Cu substituting for Sc at the Σ11 (113)[1-10] symmetric tilt grain boundary in L12 Al3Sc, substituting for Sc 2.1 Å from the boundary plane, one solute atom per 1.11 nm²
functional: r²SCAN
remark: not checked against measurements
segregation energy relative to a substitutional site in bulk Al3Sc (negative = favorable segregation): -0.05 eV

a-SiO2 (4.1 OH/nm²), reaction Ru(tmm)(CO)3 → Ru(tmm)(CO)2* + CO (Ru(tmm)(CO)3 = tricarbonyl(trimethylenemethane)ruthenium) at a full inhibitor layer of pivalic acid (bound by tBuCOOH + OH* → C5H9O2* + H2O; 2.8 per nm²), less one molecule per cell,, simulation cell cross-section 1.45 nm²
functional: r2SCAN+rVV10
remark: one patch of a glass that a learned potential made; the slab has a lower form
qB(reacting O, TS) from Bader charge analysis: -1.44 e
qB(reacting Ru, TS) from Bader charge analysis: 0.87 e
qB(reacting C, TS) from Bader charge analysis: 1.17 e

amorphous InGaZnO_x (In/Ga/Zn molar ratio 1/4/1), Ga atom (bonded to 4 O; 2.69 Å from the defect) at interstitial H (charge -1; as H on metal; nearest metals Zn at 1.6 Å, Ga at 1.8 Å, Ga at 2.7 Å, Ga at 3.4 Å and Ga at 3.4 Å)
functional: HSE06 on r2SCAN geometries
remark: such values missed their lab check; a learned potential made the glass; usually not the lowest form at this charge; the sign means little, as η is near 1
C_Q(⁷¹Ga): 12.6 MHz

the aqueous conversion of [Mn(HO2)3(H2O)3]⁻ (distorted octahedral, sextet, ligand bound by 2 O and 1 OH, protonated at O ×2 and coordinated O) to [Mn(HO2)3(H2O)2]⁻ (trigonal bipyramidal, sextet, ligand bound by 3 O, protonated at O ×3), balanced by liquid water; ligand, in any protonation state: peroxide
functional: LC-ωPBE-D3(BJ)/SMD//B3LYP-D4 with no outer waters
remark: not checked against measurements
standard Gibbs free energy change at 25 °C: -14.1 kJ mol⁻¹